underdense amorphous InGaZnO4 of density 4.75 g/cm³, O atom (neighbours Ga at 1.83 Å (which has 4 O), Zn at 2.03 Å (4 O), In at 2.17 Å (5 O)), quenched structure 7, no defects, broadening of 1 eV, energy axis shifted so the ZnO peak matches experiment
functional: r²SCAN with a full core hole
remark: such values missed their lab check; a learned potential made the glass
leading-edge position of the O K-edge XAS at σ_abs = 0.25 Mb: 531.79 eV
centroid energy of the O K-edge absorption spectrum between 528 and 548 eV: 538.47 eV
position of the only O K-edge absorption peak: 533.8 eV

amorphous Ga-Zn oxide (Ga:Zn = 2:1), mean spectrum of 8 random O atoms, defect-free, quenched sample 4, 1 eV broadening, energy scale calibrated to ZnO's measured peak
functional: r²SCAN with a full core hole
remark: such values missed their lab check; a learned potential made the glass
leading-edge position of the O K-edge XAS at σ_abs = 0.25 Mb: 532.59 eV
centroid energy of the O K-edge absorption spectrum between 528 and 548 eV: 538.73 eV
O K-edge XAS peak position (1st of 2 peaks): 534.6 eV
energy of the 2nd of 2 peaks in the O K-edge XANES: 538.1 eV

a-In–Ga–Zn–O with cation ratio In:Ga:Zn = 2:3:1, mean spectrum of 8 random O atoms, quenched structure 6, no defects, broadening of 1 eV, energy axis shifted so the ZnO peak matches experiment
functional: r²SCAN with half a core hole
remark: such values missed their lab check; a learned potential made the glass
leading-edge position of the O K-edge XAS at σ_abs = 0.25 Mb: 532.19 eV
centroid energy of the O K-edge absorption spectrum between 528 and 548 eV: 538.82 eV
O K-edge XAS peak position (1st of 2 peaks): 535.4 eV
energy of the 2nd of 2 peaks in the O K-edge XANES: 538.5 eV